Relaxed structures from a DFT study of these cases:
- a C vacancy with 2 N in place of 2 Si beside it near the interface of SiO2 on the polar faces of 4H-SiC
- a C vacancy near the interface of SiO2 on the polar faces of 4H-SiC

They can include metastable forms and reference structures, such as a clean host or a free molecule. Learned potentials proposed many of the starting structures, and made any amorphous part.

A periodic cell (C90H8N2O63Si118, charge -1, net moment 1 μB), relaxed in r2SCAN:
281
Lattice="11.0972 0 0 -0.4268 11.089 0 -0.8096 0.6209 25.9901" pbc="T T T"
C 4.057 4.652 0.498
C 4.937 1.649 0.645
C 3.167 7.646 0.623
C 7.961 1.061 0.74
C 0.97 5.32 0.727
C 6.155 6.883 0.698
C 8.275 9.049 0.7
C 10.85 0.133 0.762
C 1.885 2.4 0.758
C 10.012 3.07 0.784
C 7.032 3.91 0.775
C 9.184 6.089 0.812
C 0.183 8.312 0.804
C 5.304 9.836 0.783
C 2.318 10.582 0.759
Si 3.627 2.915 1.234
Si 2.752 5.873 1.171
Si 5.735 5.149 1.294
Si 4.875 8.107 1.335
Si 1.896 8.841 1.348
Si 7.033 10.341 1.279
Si 1.459 0.681 1.385
Si 6.597 2.195 1.352
Si 0.605 3.597 1.385
Si 8.737 4.339 1.39
Si -0.225 6.607 1.437
Si 7.852 7.343 1.353
Si 9.982 9.522 1.383
Si 4.035 11.062 1.368
Si 9.634 1.385 1.501
C 2.751 5.867 3.123
C 6.598 2.173 3.235
C 3.623 2.919 3.16
C 5.728 5.135 3.192
C 7.876 7.343 3.234
C 4.878 8.097 3.218
C 1.908 8.83 3.236
C 7.035 10.333 3.197
C 4.038 11.058 3.245
C 1.471 0.688 3.263
C 9.606 1.407 3.335
C 0.621 3.627 3.26
C 8.739 4.378 3.26
C -0.218 6.595 3.288
C 10.001 9.544 3.265
Si 5.313 3.409 3.846
Si 2.342 4.149 3.822
Si 4.448 6.368 3.828
Si 6.591 8.593 3.848
Si 6.173 0.453 3.872
Si 3.187 1.2 3.865
Si 0.216 1.914 3.932
Si 8.302 2.654 3.896
Si 10.451 4.866 3.893
Si 7.44 5.617 3.856
Si 1.499 7.098 3.86
Si 9.583 7.826 3.897
Si 3.609 9.332 3.879
Si 0.621 10.048 3.894
Si 8.725 10.771 3.913
C 5.319 3.406 5.739
C 2.346 4.154 5.724
C 7.447 5.619 5.742
C 4.453 6.377 5.728
C 6.59 8.588 5.748
C 6.175 0.444 5.762
C 3.19 1.199 5.763
C 0.214 1.913 5.807
C 8.306 2.654 5.77
C 10.455 4.873 5.765
C 1.498 7.104 5.756
C 9.586 7.829 5.777
C 3.612 9.337 5.776
C 0.624 10.052 5.79
C 8.72 10.774 5.795
Si 1.499 0.685 6.433
Si 9.587 1.417 6.403
Si 6.594 2.165 6.397
Si 3.616 2.925 6.39
Si 0.649 3.65 6.391
Si 8.742 4.385 6.371
Si 5.729 5.141 6.357
Si 2.765 5.869 6.39
Si -0.211 6.601 6.384
Si 7.866 7.347 6.379
Si 4.885 8.098 6.398
Si 1.914 8.829 6.417
Si 10.009 9.552 6.419
Si 7.005 10.3 6.425
Si 4.045 11.065 6.415
C 8.755 4.384 8.232
C 5.721 5.15 8.222
C 1.511 0.677 8.334
C 9.593 1.409 8.265
C 6.593 2.159 8.275
C 3.615 2.927 8.259
C 0.654 3.646 8.264
C 2.761 5.868 8.282
C -0.204 6.607 8.258
C 7.863 7.353 8.253
C 4.884 8.105 8.302
C 1.921 8.834 8.316
C 10.007 9.555 8.3
C 6.991 10.302 8.324
C 4.055 11.087 8.308
Si 7.005 3.9 8.807
Si 9.168 6.131 8.845
Si 7.88 0.951 8.944
Si 1.935 2.425 8.94
Si 10.049 3.124 8.861
Si 4.042 4.631 8.921
Si 1.06 5.363 8.922
Si 6.162 6.854 8.908
Si 3.188 7.579 8.94
Si 0.203 8.327 8.919
Si 8.281 9.071 8.931
Si -0.646 11.284 8.93
Si 4.89 1.735 9.018
Si 5.263 9.846 8.978
Si 2.407 10.553 8.974
C 7.045 4.088 10.592
N 4.809 1.863 10.688
C 10.071 3.101 10.721
C 9.179 6.138 10.695
C 8.029 0.814 10.79
C 1.934 2.422 10.838
C 4.04 4.636 10.824
C 1.057 5.346 10.828
C 6.157 6.86 10.806
C 3.184 7.551 10.844
C 0.194 8.317 10.806
C 8.244 9.063 10.819
C -0.594 11.268 10.813
C 2.539 10.494 10.934
C 5.116 9.87 10.96
Si 8.757 4.353 11.139
Si 1.558 0.685 11.43
Si 3.691 2.876 11.434
Si 5.76 5.083 11.427
Si -0.245 6.565 11.414
Si 7.878 7.302 11.413
Si 9.997 9.56 11.415
Si 9.621 1.435 11.493
Si 0.625 3.616 11.469
Si 2.768 5.827 11.471
Si 4.872 8.042 11.511
Si 1.907 8.766 11.462
Si 6.95 10.338 11.504
N 3.932 10.605 11.624
C 8.743 4.3 12.859
C 4.021 10.892 13.158
C 1.485 0.651 13.265
C 5.829 5.047 13.31
C -0.281 6.514 13.307
C 7.907 7.25 13.304
C 1.874 8.753 13.323
C 10.016 9.543 13.281
C 3.631 2.873 13.417
C 0.589 3.611 13.421
C 2.793 5.828 13.377
C 4.924 8.016 13.432
C 7.034 10.251 13.36
C 9.617 1.436 13.457
C 6.676 2.124 13.713
Si 7.654 5.409 13.83
Si 6.179 0.413 13.921
Si 3.192 1.103 13.853
Si 8.337 2.83 13.919
Si 10.202 4.768 13.875
Si 1.418 7.025 13.918
Si 9.602 7.794 13.861
Si 0.618 10.019 13.89
Si 0.253 1.861 14
Si 5.391 3.346 14.005
Si 2.291 4.141 14.033
Si 4.563 6.259 13.951
Si 6.671 8.503 13.983
Si 3.556 9.153 14.04
Si 8.735 10.77 13.951
C 8.768 4.425 15.181
H 1.246 7.095 15.362
O 3.044 0.894 15.495
O 9.555 7.933 15.495
O 0.671 10.185 15.537
O 5.406 11.25 15.53
O 5.394 3.655 15.65
O 4.757 6.195 15.593
O 6.996 8.527 15.619
O 8.734 10.499 15.588
O 0.52 1.654 15.66
O 2.066 4.413 15.668
O 3.323 8.898 15.665
Si 8.491 8.984 16.141
Si 1.608 0.511 16.182
H 8.764 4.504 16.264
Si 5.148 4.947 16.562
Si 6.126 0.608 17.05
H 10.382 1.68 17.048
Si 2.378 5.097 17.11
O 2.364 6.716 17.11
Si 3.058 8.188 17.116
O 7.378 1.63 17.216
O 3.869 4.631 17.509
O 4.828 1.359 17.698
O 6.259 5.307 17.682
O 8.741 8.916 17.714
O 4.508 8.075 17.819
O 1.295 11.489 17.792
O 9.956 1.458 17.889
O 6.019 10.314 17.857
O 2.088 9.07 18.07
Si 8.523 2.054 18.286
O 1.465 4.508 18.316
O 8.631 3.682 18.437
O 8.916 6.401 18.649
Si 5.551 8.981 18.645
Si 8.382 7.912 18.923
Si 1.486 10.309 18.915
Si 4.567 2.142 19.093
O 6.773 8.008 19.07
O 3.017 2.563 19.272
O 5.529 3.395 19.333
Si 5.88 4.971 19.259
Si 8.678 4.98 19.411
Si 1.886 3.642 19.636
O 0.055 10.021 19.606
O 8.111 1.383 19.71
H 4.832 5.82 19.816
O 4.831 9.473 19.998
O 7.236 5.141 20.134
O 4.989 1.096 20.246
O 0.557 2.894 20.192
O 9.094 8.486 20.247
O 2.497 10.637 20.163
O 9.819 4.767 20.531
Si 4.055 10.715 20.656
Si 10.089 9.647 20.766
O 2.412 4.61 20.862
Si 8.632 1.109 21.208
Si -0.519 3.524 21.241
O 9.197 10.912 21.247
O 9.508 2.402 21.672
O 1.045 6.668 21.744
O -0.21 9.017 22.035
O 7.326 0.903 22.168
Si 1.625 5.206 22.156
O 4.501 10.649 22.216
O 0.372 4.181 22.454
Si 0.205 7.634 22.738
Si 5.606 11.513 23.046
O 9.97 6.807 23.197
O 2.505 5.457 23.497
O 5.208 1.566 23.809
O 1.16 7.922 24.022
O 8.825 4.483 24.104
O 4.152 3.716 24.236
O 9.758 2.057 24.313
O 5.056 6.021 24.297
O 3.937 8.22 24.268
O 6.676 8.263 24.282
O 2.372 10.139 24.331
O 8.706 10.4 24.333
O 6.157 10.665 24.296
O -0.004 11.27 24.332
O 2.622 1.611 24.37
Si 9.59 5.898 24.472
Si 3.67 5.182 24.6
Si 4.086 2.216 24.75
Si 5.314 7.536 24.821
Si 2.438 8.585 24.763
Si 7.314 9.691 24.837
Si 1.496 11.347 24.908
Si 9.628 11.653 24.888
Si 8.792 3.144 25.049
O 7.44 2.16 25.327
O -0.093 5.685 25.284
O 8.555 6.793 25.352
H 0.993 3.03 25.654
H 6.252 4.517 25.671
H -0.646 8.889 25.699
H 4.465 10.471 25.681

A periodic cell (C90H8N2O63Si118, charge -2), relaxed in r2SCAN:
281
Lattice="11.0972 0 0 -0.4268 11.089 0 -0.8096 0.6209 25.9901" pbc="T T T"
C 4.058 4.656 0.499
C 4.938 1.653 0.647
C 3.168 7.651 0.624
C 7.962 1.065 0.741
C 0.972 5.324 0.729
C 6.156 6.887 0.699
C 8.276 9.053 0.701
C 10.851 0.137 0.764
C 1.886 2.404 0.759
C 10.014 3.075 0.784
C 7.033 3.915 0.775
C 9.185 6.093 0.813
C 0.185 8.316 0.806
C 5.305 9.84 0.784
C 2.319 10.586 0.76
Si 3.627 2.918 1.239
Si 2.753 5.877 1.177
Si 5.737 5.153 1.298
Si 4.877 8.111 1.34
Si 7.034 10.345 1.284
Si 1.46 0.685 1.389
Si 6.599 2.199 1.356
Si 0.607 3.601 1.389
Si 8.739 4.343 1.394
Si -0.224 6.611 1.441
Si 7.853 7.347 1.358
Si 1.897 8.845 1.354
Si 9.984 9.525 1.388
Si 4.036 11.066 1.373
Si 9.635 1.389 1.504
C 2.753 5.872 3.123
C 6.599 2.176 3.234
C 3.624 2.924 3.159
C 5.729 5.14 3.192
C 7.878 7.347 3.234
C 4.88 8.102 3.219
C 1.91 8.834 3.238
C 7.037 10.337 3.198
C 4.039 11.062 3.245
C 1.473 0.692 3.263
C 9.608 1.411 3.335
C 0.622 3.632 3.259
C 8.741 4.383 3.259
C -0.217 6.6 3.289
C 10.002 9.548 3.266
Si 5.315 3.413 3.85
Si 2.344 4.154 3.826
Si 4.451 6.372 3.834
Si 6.175 0.456 3.878
Si 3.189 1.204 3.871
Si 0.218 1.918 3.937
Si 8.304 2.658 3.9
Si 10.453 4.87 3.898
Si 7.442 5.621 3.862
Si 1.501 7.102 3.867
Si 9.584 7.83 3.903
Si 6.593 8.597 3.855
Si 3.611 9.337 3.888
Si 0.623 10.053 3.901
Si 8.727 10.776 3.92
C 5.321 3.41 5.735
C 2.348 4.16 5.722
C 7.449 5.623 5.742
C 4.456 6.381 5.729
C 6.592 8.592 5.749
C 6.175 0.447 5.76
C 3.192 1.203 5.764
C 0.217 1.918 5.805
C 8.308 2.657 5.767
C 10.457 4.877 5.764
C 1.5 7.109 5.758
C 9.588 7.833 5.778
C 3.614 9.342 5.78
C 0.626 10.056 5.791
C 8.722 10.779 5.796
Si 1.501 0.69 6.44
Si 9.589 1.423 6.409
Si 6.595 2.167 6.401
Si 3.619 2.93 6.394
Si 0.652 3.655 6.396
Si 8.743 4.387 6.378
Si 5.731 5.141 6.364
Si 2.768 5.874 6.397
Si -0.21 6.605 6.391
Si 7.867 7.35 6.387
Si 4.888 8.103 6.409
Si 1.916 8.834 6.427
Si 10.01 9.558 6.427
Si 7.006 10.305 6.436
Si 4.048 11.071 6.427
C 8.76 4.385 8.23
C 5.724 5.149 8.222
C 1.514 0.682 8.333
C 9.6 1.418 8.261
C 6.6 2.161 8.262
C 3.618 2.932 8.257
C 0.661 3.652 8.264
C 2.765 5.873 8.283
C -0.203 6.61 8.259
C 7.865 7.355 8.255
C 4.888 8.108 8.306
C 1.923 8.839 8.318
C 10.008 9.56 8.301
C 6.992 10.307 8.322
C 4.056 11.095 8.315
Si 7.011 3.897 8.824
Si 1.94 2.429 8.945
Si 10.053 3.129 8.866
Si 4.046 4.633 8.927
Si 1.064 5.367 8.927
Si 9.168 6.13 8.852
Si 6.165 6.85 8.918
Si 3.192 7.584 8.947
Si 0.203 8.332 8.926
Si 8.279 9.078 8.938
Si -0.646 11.291 8.938
Si 7.89 0.958 8.967
Si 4.904 1.75 9.024
Si 5.268 9.854 8.992
Si 2.409 10.56 8.989
C 7.043 4.054 10.597
N 4.832 1.899 10.689
C 10.081 3.109 10.72
C 9.182 6.135 10.698
C 8.032 0.842 10.779
C 1.94 2.425 10.84
C 4.041 4.643 10.827
C 1.063 5.351 10.829
C 6.159 6.847 10.81
C 3.186 7.557 10.846
C 0.191 8.316 10.807
C 8.24 9.062 10.821
C -0.587 11.273 10.814
C 2.535 10.484 10.942
C 5.119 9.872 10.965
Si 8.74 4.339 11.137
Si 1.562 0.684 11.43
Si 3.697 2.88 11.438
Si 5.774 5.054 11.428
Si -0.246 6.566 11.414
Si 7.879 7.3 11.411
Si 9.993 9.565 11.412
Si 9.598 1.443 11.478
Si 0.629 3.619 11.469
Si 2.773 5.834 11.472
Si 4.879 8.051 11.511
Si 1.907 8.772 11.464
Si 6.956 10.377 11.486
N 3.924 10.568 11.641
C 8.736 4.294 12.86
C 4.015 10.882 13.179
C 1.486 0.653 13.268
C 5.828 5.043 13.321
C -0.282 6.514 13.305
C 7.906 7.252 13.302
C 1.871 8.751 13.326
C 10.013 9.546 13.281
C 3.63 2.876 13.421
C 0.589 3.613 13.422
C 2.793 5.829 13.379
C 4.923 8.018 13.432
C 7.031 10.26 13.353
C 9.612 1.44 13.454
C 6.667 2.121 13.768
Si 7.654 5.409 13.831
Si 6.171 0.419 13.93
Si 3.199 1.102 13.853
Si 8.318 2.824 13.925
Si 10.196 4.766 13.872
Si 4.565 6.263 13.948
Si 1.416 7.026 13.914
Si 9.6 7.795 13.856
Si 0.617 10.02 13.886
Si 8.728 10.777 13.944
Si 0.246 1.862 13.992
Si 5.395 3.338 14.023
Si 2.294 4.14 14.029
Si 6.669 8.512 13.97
Si 3.556 9.165 14.037
C 8.776 4.439 15.184
H 1.244 7.087 15.359
O 3.041 0.907 15.501
O 9.556 7.935 15.494
O 0.672 10.187 15.538
O 5.407 11.2 15.545
O 4.744 6.212 15.599
O 6.994 8.529 15.613
O 8.735 10.501 15.587
O 0.509 1.655 15.66
O 5.359 3.67 15.67
O 2.073 4.413 15.673
O 3.315 8.889 15.669
Si 8.488 8.985 16.13
Si 1.604 0.517 16.173
H 8.781 4.535 16.266
Si 5.133 4.967 16.568
Si 6.122 0.592 17.047
H 10.372 1.663 17.032
Si 2.37 5.103 17.11
O 2.341 6.721 17.127
Si 3.05 8.187 17.113
O 7.371 1.618 17.225
O 3.862 4.661 17.535
O 4.825 1.351 17.697
O 6.249 5.321 17.691
O 8.728 8.912 17.709
O 4.497 8.071 17.831
O 1.289 11.495 17.79
O 9.956 1.467 17.886
O 6.014 10.314 17.888
O 2.088 9.073 18.078
Si 8.519 2.051 18.279
O 1.456 4.503 18.317
O 8.62 3.679 18.439
O 8.909 6.399 18.654
Si 5.54 8.974 18.655
Si 8.374 7.912 18.917
Si 1.484 10.317 18.909
Si 4.568 2.138 19.087
O 6.766 8.005 19.085
O 3.018 2.56 19.276
O 5.526 3.393 19.332
Si 5.872 4.971 19.261
Si 8.669 4.977 19.41
Si 1.885 3.64 19.632
O 0.053 10.028 19.608
O 8.117 1.385 19.712
H 4.83 5.814 19.838
O 4.818 9.461 20.014
O 7.23 5.137 20.14
O 4.992 1.094 20.245
O 0.559 2.891 20.196
O 9.093 8.486 20.242
O 2.492 10.648 20.164
O 9.813 4.761 20.53
Si 4.049 10.716 20.655
Si 10.087 9.646 20.761
O 2.409 4.608 20.862
Si 8.633 1.109 21.208
Si -0.52 3.522 21.239
O 9.194 10.907 21.252
O 9.512 2.398 21.678
O 1.046 6.668 21.745
O -0.212 9.016 22.032
O 7.325 0.906 22.169
Si 1.625 5.204 22.155
O 4.495 10.658 22.218
O 0.37 4.183 22.453
Si 0.207 7.635 22.737
Si 5.605 11.517 23.046
O 9.972 6.808 23.198
O 2.505 5.455 23.497
O 5.21 1.571 23.812
O 1.163 7.926 24.02
O 8.827 4.486 24.104
O 4.153 3.719 24.237
O 9.762 2.062 24.316
O 5.053 6.026 24.296
O 3.937 8.224 24.269
O 6.676 8.267 24.284
O 2.37 10.143 24.332
O 8.706 10.406 24.334
O 6.157 10.668 24.293
O -0.003 11.274 24.334
O 2.625 1.613 24.37
Si 9.592 5.901 24.475
Si 3.669 5.185 24.604
Si 4.088 2.219 24.754
Si 5.313 7.54 24.825
Si 2.438 8.588 24.767
Si 7.314 9.696 24.841
Si 1.496 11.351 24.912
Si 9.629 11.657 24.893
Si 8.795 3.147 25.053
O 7.443 2.164 25.327
O -0.091 5.691 25.285
O 8.555 6.796 25.352
H 0.993 3.033 25.654
H 6.253 4.521 25.671
H -0.644 8.894 25.7
H 4.466 10.475 25.682

A periodic cell (C90H8N2O63Si118, charge -2), relaxed in r2SCAN:
281
Lattice="11.0972 0 0 -0.4268 11.089 0 -0.8096 0.6209 25.9901" pbc="T T T"
C 4.039 4.635 0.509
C 3.147 7.628 0.634
C 7.937 1.044 0.749
C 4.916 1.63 0.652
C 0.95 5.303 0.736
C 6.133 6.864 0.713
C 8.249 9.033 0.711
C 10.827 0.114 0.772
C 1.863 2.383 0.765
C 9.989 3.053 0.791
C 7.008 3.89 0.791
C 9.16 6.069 0.821
C 0.159 8.291 0.814
C 5.283 9.816 0.792
C 2.297 10.562 0.766
Si 3.605 2.895 1.246
Si 2.732 5.855 1.186
Si 5.714 5.13 1.314
Si 7.008 10.324 1.296
Si 1.437 0.663 1.394
Si 6.573 2.175 1.372
Si 0.581 3.58 1.396
Si 8.713 4.319 1.407
Si 7.83 7.323 1.369
Si 4.853 8.087 1.354
Si 1.873 8.821 1.36
Si 9.958 9.502 1.394
Si 4.014 11.042 1.38
Si 9.607 1.367 1.512
Si -0.249 6.585 1.45
C 2.729 5.847 3.131
C 3.598 2.898 3.168
C 5.704 5.113 3.207
C 7.85 7.32 3.245
C 4.852 8.075 3.232
C 1.882 8.808 3.242
C 7.005 10.314 3.21
C 1.444 0.669 3.266
C 9.573 1.388 3.342
C 6.567 2.149 3.252
C 0.59 3.611 3.264
C 8.708 4.354 3.274
C -0.248 6.57 3.298
C 9.971 9.523 3.269
C 4.011 11.036 3.253
Si 2.313 4.128 3.83
Si 6.141 0.431 3.901
Si 3.162 1.177 3.878
Si 0.184 1.896 3.934
Si 8.267 2.632 3.921
Si 5.287 3.389 3.868
Si 10.415 4.842 3.916
Si 7.414 5.594 3.88
Si 4.428 6.343 3.851
Si 1.471 7.073 3.868
Si 9.556 7.805 3.91
Si 6.566 8.572 3.865
Si 3.583 9.312 3.896
Si 0.592 10.027 3.898
Si 8.696 10.751 3.928
C 2.311 4.133 5.721
C 6.133 0.418 5.792
C 3.159 1.175 5.77
C 0.173 1.898 5.794
C 8.259 2.628 5.793
C 5.29 3.385 5.756
C 10.406 4.844 5.789
C 7.42 5.595 5.763
C 4.436 6.347 5.751
C 1.466 7.074 5.753
C 9.559 7.806 5.782
C 6.565 8.566 5.754
C 3.583 9.313 5.787
C 0.593 10.029 5.78
C 8.688 10.753 5.802
Si 1.454 0.671 6.417
Si 9.55 1.398 6.415
Si 6.546 2.137 6.445
Si 3.583 2.905 6.392
Si 0.614 3.627 6.398
Si 8.687 4.35 6.424
Si 5.716 5.108 6.404
Si 2.738 5.845 6.393
Si -0.245 6.575 6.397
Si 7.84 7.326 6.395
Si 4.864 8.076 6.413
Si 1.879 8.799 6.411
Si 9.981 9.532 6.427
Si 6.974 10.276 6.452
Si 4.004 11.041 6.461
C 3.571 2.925 8.242
C 1.452 0.673 8.283
C 9.551 1.396 8.257
C 6.531 2.11 8.319
C 0.622 3.628 8.261
C 8.684 4.339 8.303
C 5.724 5.109 8.281
C 2.737 5.851 8.272
C -0.239 6.574 8.261
C 7.842 7.331 8.258
C 4.866 8.083 8.302
C 1.881 8.793 8.287
C 9.985 9.535 8.297
C 6.959 10.273 8.334
C 3.975 11.047 8.381
Si 1.905 2.404 8.929
Si 10.023 3.094 8.876
Si 4.02 4.626 8.919
Si 1.04 5.339 8.92
Si 9.132 6.098 8.859
Si 6.147 6.84 8.937
Si 3.171 7.563 8.925
Si 0.174 8.294 8.931
Si 8.267 9.05 8.942
Si 2.27 10.519 8.938
Si -0.693 11.274 8.929
Si 7.858 0.914 9.008
Si 6.936 3.798 8.958
Si 5.248 9.815 9.017
Si 4.795 1.732 9.066
C 10.095 3.075 10.726
C 9.142 6.072 10.695
N 2.11 10.457 10.682
C 8.027 0.833 10.782
C 2.022 2.362 10.803
C 4.082 4.63 10.803
C 1.071 5.317 10.819
C 6.161 6.873 10.821
C 3.192 7.554 10.807
C 0.213 8.271 10.809
C 8.297 9.012 10.819
C -0.623 11.267 10.804
C 6.893 3.775 10.861
C 5.28 9.869 10.963
Si 8.717 4.28 11.129
Si 1.515 0.655 11.35
Si 9.588 1.398 11.427
Si 4.05 2.812 11.361
Si 0.687 3.568 11.435
Si 5.778 5.139 11.446
Si 2.786 5.813 11.443
Si -0.251 6.532 11.398
Si 7.886 7.289 11.409
Si 1.975 8.839 11.419
Si 10.029 9.535 11.389
Si 7.076 10.358 11.435
Si 4.848 8.094 11.522
N 6.133 2.743 11.752
C 4.184 10.124 11.932
C 8.792 4.356 12.841
C 1.542 0.628 13.207
C 6.63 2.305 13.191
C 4.155 10.899 13.204
C 5.851 5.128 13.328
C -0.25 6.514 13.303
C 7.938 7.272 13.308
C 1.897 8.781 13.283
C 10.046 9.549 13.263
C 7.079 10.288 13.328
C 9.637 1.449 13.432
C 3.683 2.853 13.396
C 0.629 3.6 13.392
C 2.828 5.833 13.353
C 4.963 8.025 13.461
Si 6.255 0.518 13.767
Si 3.253 1.079 13.82
Si 8.384 2.875 13.821
Si 7.678 5.443 13.824
Si 9.636 7.806 13.844
Si 5.39 3.437 13.938
Si 10.252 4.769 13.854
Si 1.456 7.047 13.874
Si 0.647 10.017 13.86
Si 8.775 10.787 13.917
Si 0.295 1.849 13.952
Si 2.332 4.13 13.98
Si 4.587 6.297 13.961
Si 6.702 8.538 13.973
Si 3.584 9.177 13.991
C 8.759 4.387 15.154
H 1.307 7.123 15.323
O 6.081 0.644 15.408
O 3.09 0.88 15.471
O 9.594 7.948 15.483
O 0.702 10.181 15.513
O 0.565 1.645 15.62
O 5.523 3.626 15.603
O 2.111 4.402 15.63
O 4.759 6.162 15.608
O 7.044 8.582 15.617
O 3.333 8.907 15.639
O 8.792 10.54 15.562
Si 1.65 0.503 16.144
Si 8.553 9.028 16.112
H 8.737 4.414 16.241
Si 5.203 4.902 16.528
Si 6.213 0.806 16.996
H 10.442 1.708 17.049
Si 2.44 5.08 17.065
O 2.444 6.698 17.099
Si 3.076 8.198 17.078
O 7.473 1.78 17.281
O 3.919 4.553 17.463
O 4.904 1.512 17.678
O 6.304 5.285 17.655
O 8.848 8.992 17.685
O 6.008 10.419 17.669
O 4.526 8.153 17.793
O 1.338 11.482 17.762
O 10.05 1.538 17.919
O 2.072 9.039 18.05
Si 8.629 2.143 18.341
O 1.511 4.53 18.285
O 8.736 3.764 18.513
Si 5.602 9.094 18.52
O 8.977 6.488 18.674
Si 8.434 8.008 18.885
O 6.823 8.113 18.933
Si 1.522 10.307 18.887
Si 4.588 2.233 19.097
Si 5.906 5.05 19.242
O 3.021 2.592 19.287
O 5.517 3.494 19.423
Si 8.722 5.082 19.455
Si 1.895 3.688 19.625
O 0.105 10.059 19.636
O 8.19 1.433 19.738
H 4.866 5.949 19.734
O 4.971 9.604 19.911
O 7.256 5.25 20.124
O 2.569 10.633 20.109
O 5.011 1.169 20.232
O 0.544 2.98 20.183
O 9.078 8.596 20.239
O 9.827 4.871 20.614
Si 4.118 10.768 20.604
Si -0.978 9.703 20.783
O 2.425 4.657 20.853
Si 8.677 1.163 21.248
Si -0.507 3.596 21.266
O 9.267 10.985 21.296
O 9.525 2.477 21.704
O 1.046 6.694 21.754
O -0.22 9.023 22.05
O 7.357 0.94 22.188
Si 1.651 5.24 22.16
O 4.544 10.669 22.17
O 0.411 4.208 22.479
Si 0.189 7.638 22.753
Si 5.622 11.527 23.041
O 9.956 6.802 23.206
O 2.53 5.493 23.497
O 5.195 1.56 23.807
O 1.134 7.918 24.043
O 8.82 4.465 24.105
O 4.116 3.699 24.238
O 9.733 2.033 24.322
O 5.061 5.998 24.318
O 3.917 8.19 24.279
O 6.653 8.253 24.295
O 2.362 10.121 24.34
O 8.694 10.376 24.345
O 6.153 10.659 24.284
O -0.019 11.254 24.341
O 2.611 1.587 24.373
Si 9.576 5.884 24.48
Si 3.666 5.173 24.618
Si 4.071 2.199 24.757
Si 5.298 7.518 24.841
Si 2.422 8.567 24.781
Si 7.295 9.679 24.85
Si 1.481 11.327 24.919
Si 9.611 11.632 24.903
Si 8.773 3.127 25.059
O 7.415 2.15 25.334
O -0.108 5.676 25.29
O 8.528 6.766 25.358
H 0.971 3.015 25.66
H 6.228 4.494 25.688
H -0.67 8.866 25.709
H 4.445 10.448 25.689
